PdGaO2 (R-3m) by r2SCAN => total magnetic moment per atom 0.0 μB per atom
orthorhombic AcCrS3 (Imma) by r²SCAN+rVV10 => total magnetic moment per atom 0.0 μB per atom
YAgAl3 (I-4m2) by r2SCAN => total magnetic moment per atom 0.0 μB per atom
tetragonal AgBr (P4/nmm) by vdW-DF-cx => total magnetic moment per atom 0.0 μB per atom
monoclinic NaTiO(PO4) (Cc) by r2SCAN => total magnetic moment per atom 0.0 μB per atom
KZn2InTe4 (Ama2) by r2SCAN => total magnetic moment per atom 0.0 μB per atom
cubic HfCu2Zn (Fm-3m) by r2SCAN => total magnetic moment per atom 0.0 μB per atom
trigonal CaSbI2 (P-3m1) by rev-vdW-DF2 => total magnetic moment per atom 0.0 μB per atom